Within r2SCAN, Ca₂RhSbO₆ (P2₁/c) is found to have a shortest Sb–O bond length of 1.98 angstrom, a shortest Rh–O bond length of 2.06 angstrom and a shortest Ca–O bond length of 2.30 angstrom.
Within r2SCAN, Cu8Au3 (C2/m) is found to have an ε′(633 nm) of -9.9 and an optical dielectric constant (imaginary part, 633 nm) of 9.3.